DFT results

Formula, Symmetry, System, Method, Surface energy σ [J/m^2]
Y₅S₇, "C2/m, monoclinic", "(101)-oriented surface, outermost layer S, subsurface S, S and Y", DFT (r2SCAN), 0.7
ZnSnP₂, "P4̄m2, tetragonal", "(110)-oriented surface, outermost layer half a layer of P, subsurface ZnSn", DFT (r2SCAN), 0.9
YSc₃O, "P2₁/c, monoclinic", "(001)-oriented surface, outermost layer Sc₂O, subsurface YSc", DFT (r2SCAN), 1.2
Pd₂CrO₆, "P1̄, triclinic", "(011̄)-oriented surface, outermost layer 3 O, subsurface Pd₂Cr", r²SCAN+rVV10, 0.2
Bi₃PtO₇, "C222₁, orthorhombic", "(110)-oriented surface, outermost layer 2 Bi, subsurface 2 O", DFT (r2SCAN), 0.7
Mg₃MnO₂(BO₃)₂, "C2/m, monoclinic", "(100)-oriented surface, outermost layer O, subsurface Mg, O and B", r²SCAN+U, 0.6
CuIrSiS₄, "Imma, orthorhombic", "(011)-oriented surface, outermost layer half a layer of Ir, subsurface Cu", DFT (r2SCAN), 1.1
PtTe2, P-3m1, "(0001) surface, ending in Te over Pt", r²SCAN+rVV10, 0.3
Rb₄Fe₂O₅, "C2/c, monoclinic", "(101̄)-oriented surface, outermost layer Rb, subsurface half a layer of O and Rb₂Fe₂O₃", r²SCAN+U, 0.3
CaCuP₄O₁₂, "C2/c, monoclinic", "(111̄)-oriented surface, outermost layer O (out of PO), subsurface half a layer of P, 3 O, P (out of PO) and O", DFT (r2SCAN), 0.9
AgCd₂AlTe₄, "I4̄2m, tetragonal", "(101)-oriented surface, outermost layer half a layer of Ag, subsurface Te", r²SCAN+rVV10, 0.4
BaMgMnF7, P21/c, "(12-1) surface, ending in half a plane of F over half a plane of F and F", r²SCAN+U, 0.5
Sr3MgRh3, Cmcm, "(001) surface, ending in half a plane of SrRh over Sr", DFT (r2SCAN), 1.0
Sr3Ca3Au4, Amm2, "(010) surface, ending in half a plane of Ca over Sr", DFT (r2SCAN), 0.7
Y2RuPt, P4/mmm, "(102) surface, ending in Y2RuPt over Y2RuPt", DFT (r2SCAN), 1.5
CsCl-type SrS, -, "(111)-oriented surface, outermost layer half a layer of Sr, subsurface S", DFT (r2SCAN), 0.5
Mg₂Cu, "Fddd, orthorhombic", "(001)-oriented surface, outermost layer half a layer of Mg, subsurface Mg", DFT (r2SCAN), 1.1
GdO₂, "C2/m, monoclinic", "(111̄)-oriented surface, outermost layer O, subsurface O and Gd", DFT (r2SCAN), 0.9
BiO2, C2/c, "(20-1) surface, ending in half a plane of Bi over 2 O", DFT (r2SCAN), 0.8
Y₃Mg₃PdGa₂, "P6̄2m, hexagonal", "(101̄0)-oriented surface, outermost layer Y, subsurface Ga", DFT (r2SCAN), 1.4
Rb₃W₂Cl₉, "P6₃/mmc, hexagonal", "(101̄0)-oriented surface, outermost layer half a layer of RbCl, subsurface 2 Cl", r²SCAN+U+rVV10, 0.2
thortveitite-type Mg₂As₂O₇, -, "(111)-oriented surface, outermost layer O, subsurface O and Mg", DFT (r2SCAN), 0.9
SrBiSe₂F, "P4/nmm, tetragonal", "(001)-oriented surface, outermost layer Se, subsurface Bi", r²SCAN+rVV10, 0.3
hexagonal GdInO₃, -, "(112̄0)-oriented surface, outermost layer O, subsurface 2 O, 3 In, 2 O, O and Gd₆O₆", DFT (r2SCAN), 1.0
Mn4Co5Ga, P4/mmm, "(101) surface, ending in MnCo over MnCo and CoGa", DFT (r2SCAN), 2.2
LaF₃, "P6₃/mmc, hexagonal", "(101̄1)-oriented surface, outermost layer F, subsurface 2 F", DFT (r2SCAN), 0.7
Ca₉Bi₃N₂, "P3̄m1, trigonal", "(101̄0)-oriented surface, outermost layer half a layer of CaBi, subsurface 2 Ca", r²SCAN+rVV10, 0.8
piemontite (Ca₂MnAl₂Si₃O₁₂(OH)), -, "(100)-oriented surface, outermost layer Ca, subsurface O, O and O", r²SCAN+U, 1.5
NaBaPdH₃, "P6₃/mmc, hexagonal", "(101̄0)-oriented surface, outermost layer BaPdH, subsurface 2 H", DFT (r2SCAN), 0.6
CuMnTe₄, "P2/m, monoclinic", "(101̄)-oriented surface, outermost layer half a layer of Cu, subsurface Te", r²SCAN+rVV10, 0.5
VNiGe, "Pnma, orthorhombic", "(210)-oriented surface, outermost layer Ge, subsurface V", DFT (r2SCAN), 1.8
Cs₂HgI₄, "P2₁/m, monoclinic", "(010)-oriented surface, outermost layer I, subsurface Cs₂HgI₂", r²SCAN+rVV10, 0.1